## FeAl2O4 spinel
r2SCAN results
D_calc: 4.29 g/cm³
formation energy with respect to competing phases: 48 meV per atom
atomisation energy per atom: 6.04 eV/atom
measured: density 4.35 g/cm³ (cubic, theoretical (full) density)

## Nb2F9 (P1)
r2SCAN results
D_calc: 3.80 g/cm³
atomisation energy per atom: 5.12 eV/atom

## F6 Na2 Rb1 Sc1 (#159)
r2SCAN results
D_calc: 3.20 g/cm³
atomisation energy per atom: 4.71 eV/atom

## Ba2 Bi6 Hg1 (#225)
r2SCAN+rVV10 results
D_calc: 9.18 g/cm³
atomisation energy per atom: 2.70 eV/atom
DOS at EF: 0.529 per eV per atom

## Al1 Cu1 S2 (#33)
r2SCAN results
D_calc: 3.49 g/cm³
formation energy with respect to competing phases: 7 meV per atom
atomisation energy per atom: 4.31 eV/atom
measured: Al1 Cu1 S2 (chalcopyrite, I-42d): density 3.47 g/cm³

## Bi2 Pt3 S2 (#199)
r2SCAN results
D_calc: 11.56 g/cm³
formation energy with respect to competing phases: 50 meV per atom
atomisation energy per atom: 4.31 eV/atom
DOS at EF: 0.19 per eV per atom

## LuAuSi (F-43m)
r2SCAN results
D_calc: 10.50 g/cm³
formation energy with respect to competing phases: 107 meV per atom
atomisation energy per atom: 4.86 eV/atom

## B2 Hg1 O4 (#15)
r2SCAN results
D_calc: 5.90 g/cm³
atomisation energy per atom: 5.38 eV/atom

## Mo1 O4 Tl2 (#5)
r2SCAN results
D_calc: 6.91 g/cm³
formation energy with respect to competing phases: -85 meV per atom
atomisation energy per atom: 4.70 eV/atom

## CoWO2F4 (Cm)
PBE results
D_calc: 4.75 g/cm³
formation energy with respect to competing phases: -16 meV per atom
atomisation energy per atom: 5.24 eV/atom

## In1 Pd4 (#87)
r2SCAN results
D_calc: 11.40 g/cm³
formation energy with respect to competing phases: -17 meV per atom
atomisation energy per atom: 4.17 eV/atom
DOS at EF: 0.40 per eV per atom

## Cs1 Se4 Ti2 (#166), spin polarization neglected
PBE results
D_calc: 4.47 g/cm³
atomisation energy per atom: 4.36 eV/atom
DOS at EF: 0.55 per eV per atom